Computed values

Within rev-vdW-DF2, Mo(PF2)2(PF3)3 adsorbed on Mo(110) (remark: this method missed its lab check; a bond is so stretched that an adsorbate may be little more than its pieces; some starts fell apart, so it may be short-lived) is found to have a formation energy (against Mo(s), HF(g), PH3(g) and H2(g)) of -12.31 eV.
Within rev-vdW-DF2, TiCp adsorbed on Al-terminated Al3Ti(110) (remark: this method missed its lab check) is found to have a formation energy (against Ti(s), CH4(g) and H2(g)) of 3.97 eV.
Within HSE06, V_O in a-In-Ga-O (In:Ga = 3:1) (average over 3 sites with 1 In + 2 Ga around the O site, E$_F$ at the CBM, relative to ½O$_2$) (remark: a learned potential made the glass; not checked against measurements; some of its traps are shallow in r2SCAN, and may ionise in a larger cell) is found to have a formation energy (charge 0) of 3.46 eV.
Within HSE06, interstitial F in amorphous In-Zn-O with an In/Zn atomic ratio of 2/1 (site where it relaxes to a fluoride ion in the -1 charge state, d(F–In) = 2.17, 2.19, 2.50 Å, E$_F$ = E$_C$, μ_F = ½E(F$_2$)) (remark: a learned potential made the glass; not checked against measurements; one site in one model) is found to have a formation energy (charge -1) of -2.49 eV.
CNH$_2$ adsorbed on the Si-terminated C54 TiSi$_2$(111) surface was studied in rev-vdW-DF2 (remark: this method missed its lab check), where its formation energy (against CH4(g), NH3(g) and H2(g)) equals 1.78 eV.
flake-C13 adsorbed on Ru(0001) (flake-C13: three fused rings of six bare carbon atoms, around one that they share) was studied in r2SCAN+rVV10//rev-vdW-DF2 (remark: the same calculation in rev-vdW-DF2 missed its lab check), where its formation energy (against CH4(g) and H2(g)) equals 22.00 eV.
Within HISS, Cl occupying the oxygen site in underdense a-InGaZnO$_4$ (ρ = 5.53 g cm⁻³) (O position, pre-defect bond distances (Å): 1.86 (Ga), 1.94 (Zn), 2.32 (In), 2.40 (In), E$_C$ − E$_F$ = 0, ref. ½Cl$_2$ and ½O$_2$) (remark: a learned potential made the glass; not checked against measurements; one site in one model; the ion has left its site, so it's more like an interstitial near a neutral vacancy; includes a lasting rearrangement of the glass) is found to have a formation energy (charge -1) of 2.49 eV.
Within RPBE//rev-vdW-DF2, C$_2$H$_5$ adsorbed on RhSi(011) (MnP type, b < a < c setting) with Si termination (remark: the same calculation in rev-vdW-DF2 missed its lab check) is found to have a formation energy (against CH4(g) and H2(g)) of 1.04 eV.
F on O's site in amorphous In-Zn oxide (In:Zn = 5:1) (at an O site originally bonded to Zn at 1.93 Å, In at 2.10 Å, In at 2.14 Å, Fermi level at the conduction band minimum, against ½F2 and ½O2) was studied in DD-PBE0 (remark: a learned potential made the glass; not checked against measurements; one site in one model; the ion has left its site, so it's more like an interstitial near a neutral vacancy; includes a lasting rearrangement of the glass), where its formation energy (charge -1) equals 0.18 eV.
CH$_2$CH$_2$I on the (110) surface of tungsten was studied in optB88-vdW//rev-vdW-DF2 (remark: the same calculation in rev-vdW-DF2 missed its lab check; some starts fell apart, so it may be short-lived), where its formation energy (against CH4(g), HI(g) and H2(g)) equals 0.15 eV.
interstitial O in amorphous In-Ga-Zn-O with an In:Ga:Zn atomic ratio of 4:1:1 (peroxide dumbbell when relaxed at charge 0, O–Zn 2.01 Å and O–In 2.21/2.65 Å at one end, O–In 2.20/2.26 Å at the other, ε$_F$ at CBM, vs. ½O$_2$) was studied in DD-PBE0 (remark: a learned potential made the glass; not checked against measurements, and a related check on crystals missed; one site in one model; includes a lasting rearrangement of the glass), where its formation energy (charge 0) equals 0.20 eV.
Within HSE06, interstitial O in amorphous In-Ga-Zn oxide (In:Ga:Zn = 1:3:6) (mean over 3 sites with 2 Ga + 2 Zn around the defect's anion, Fermi level at the conduction band minimum, against ½O2) (remark: a learned potential made the glass; not checked against measurements, and a related check on crystals missed) is found to have a formation energy (charge -2) of -1.41 eV.
Al(C2H5)Cp adsorbed on Al-terminated γ-TiAl(110) was studied in rev-vdW-DF2 (remark: this method missed its lab check; some starts fell apart, so it may be short-lived), where its formation energy (against Al(s), CH4(g) and H2(g)) equals 5.96 eV.
SiClCH₃ adspecies on the Si termination of TaSi₂(101̄2) was studied in r2SCAN+rVV10//rev-vdW-DF2 (remark: the same calculation in rev-vdW-DF2 missed its lab check), where its formation energy (against CH4(g), SiH4(g), HCl(g) and H2(g)) equals -1.26 eV.
Within RPBE//rev-vdW-DF2, single-atom B adsorbate on the mixed Al+Sc termination of Al$_3$Sc(111) (remark: the same calculation in rev-vdW-DF2 missed its lab check; the surface itself rearranges; an adsorbed atom has sunk below the surface) is found to have a formation energy (against BH3(g) and H2(g)) of -0.06 eV.
Within optB88-vdW//rev-vdW-DF2, Mo(cyclo[CCHCHCHCHCH])(C6H6) adsorbed on Si-terminated Mo3Si(110) (remark: the same calculation in rev-vdW-DF2 missed its lab check) is found to have a formation energy (against Mo(s), CH4(g) and H2(g)) of 11.73 eV.
Within rev-vdW-DF2, CH$_2$NC on the (111) surface of nickel (remark: this method missed its lab check) is found to have a formation energy (against CH4(g), NH3(g) and H2(g)) of 3.12 eV.
SiHCl2 adsorbed on Si-terminated PtSi(011) (axes b < a < c) was studied in r2SCAN+rVV10//rev-vdW-DF2 (remark: the same calculation in rev-vdW-DF2 missed its lab check), where its formation energy (against HCl(g), SiH4(g) and H2(g)) equals -2.85 eV.
Ti(N(CH3)2)Cl adsorbed on N/Ti-terminated TiN(100) was studied in r2SCAN+rVV10//rev-vdW-DF2 (remark: the same calculation in rev-vdW-DF2 missed its lab check), where its formation energy (against Ti(s), CH4(g), NH3(g), HCl(g) and H2(g)) equals -1.18 eV.
CH$_3$CH$_2$CH$_2$C bound to the Si-terminated (210) face of HfSi (unit cell with b < c < a) was studied in rev-vdW-DF2 (remark: this method missed its lab check), where its formation energy (against CH4(g) and H2(g)) equals 2.70 eV.
SiH$_3$SiH$_2$SiH$_2$ adsorbed on the Si-terminated NiSi$_2$(111) surface was studied in r2SCAN+rVV10//rev-vdW-DF2 (remark: the same calculation in rev-vdW-DF2 missed its lab check; some starts fell apart, so it may be short-lived), where its formation energy (against SiH4(g) and H2(g)) equals -0.85 eV.
Within r2SCAN+rVV10//rev-vdW-DF2, Rh(EtCp) adsorbed on Rh(111) (remark: the same calculation in rev-vdW-DF2 missed its lab check; the slab's lower magnetic state isn't used) is found to have a formation energy (against Rh(s), CH4(g) and H2(g)) of 6.61 eV.
BH$_2$ on the (0001) surface of cobalt was studied in rev-vdW-DF2 (remark: this method missed its lab check), where its formation energy (against BH3(g) and H2(g)) equals -1.73 eV.
molecular N$_2$ trapped interstitially in an amorphous In/Ga/Zn oxide, In:Ga:Zn = 1:3:2 (mean of sites neighboring voids, ε$_F$ at the CBM, chemical potential set by N$_2$ gas) was studied in DD-PBE0 (remark: a learned potential made the glass; not checked against measurements; without dispersion), where its formation energy (charge 0) equals 1.27 eV.